Simulation summary

- HfS6SnTi [R3], 2D sheet, 2-layer-thick film: MS1 (remark: doubtful: the cells may differ in a second way, such as a distortion that only some of them made, so their differences needn't come from the stated change) electron affinity χ 5.85 eV
- α-zirconium chloronitride: r²SCAN+D3(BJ) (remark: doubtful) average electron effective mass 0.54 m_0